Simulation summary

Compound  Symmetry  Case  Method  Remark  Electron effective mass [m_e]
triclinic C₆H₈O₄  P1  at 2 GPa  TASK  doubtful  2.86
orthorhombic Si₂CN₄  Aea2  -  r2SCAN+rVV10  doubtful: the result may have an error that comes from the set-up or the analysis  1.07
tetragonal silicon ditelluride  I4/mcm  -  r2SCAN+D3(BJ)  doubtful: the gap is so narrow that the bands may be inverted  0.37
triclinic C₆H₈B₂Te₄  P1̄  at 1 GPa  r2SCAN+D3(BJ)  -  1.16
trigonal MoWAs₂Br₂  P3m1  +1% biaxial strain in the (0001) plane  TASK  -  0.63
monoclinic Sr₄Li₄As₃P  Pm  at 2 GPa  GGA-PBEsol  -  0.52
monoclinic Bi₃SbS₃  P2₁/m  -1% biaxial strain in the (100) plane  r²SCAN  -  0.43
InF3  R-3c  -1% biaxial strain in the (0001) plane  GGA-PBEsol  -  0.49
monoclinic Ag₄Ge₂S₄TeSe  Cm  -2% biaxial strain in the (001) plane  r²SCAN  -  0.14
Sb6MoO12  R-3  -  r²SCAN  doubtful  1.37
cubic YCa₂SbO₆  Fm3̄m  -  LDA  -  0.37
tetragonal AuCuCs₂Cl₂Br₄  I4/mmm  -2% uniaxial strain along [100]  GGA-PBEsol  -  0.24
tetragonal AuSr₂LiO₄  P4/mmm  -1% biaxial strain in the (001) plane  mBJ  -  1.40
monoclinic C₂H₁₀N₂OS₃W  P2₁/c  -  rSCAN  -  2.83
orthorhombic AlCu₂BSe₄  Ama2  -  r²SCAN  -  0.20
triclinic C₂₂H₂₄S₂  P1̄  -  SOGGA  doubtful  4.55